Calculated properties

InGaZnO$_{4}$ in the amorphous state, Ga atom (neighbours O at 1.83, 1.84 and 1.84 Å; H at 1.71 Å; nearest metal Ga at 3.06 Å; 1.71 Å from the defect) at an O vacancy holding two H (charge +2; as one H on metal and a hydroxyl; the missing O was bonded to 2 Ga and 1 Zn; nearest metals Ga at 1.8 Å, Ga at 1.9 Å, Zn at 2.5 Å, Zn at 3.9 Å and Ga at 3.9 Å)
functional: HSE06 on r2SCAN geometries
remark: such values missed their lab check; a learned potential made the glass
gallium-71 quadrupolar coupling C_Q: -18.1 MHz
electric field gradient asymmetry parameter: 0.76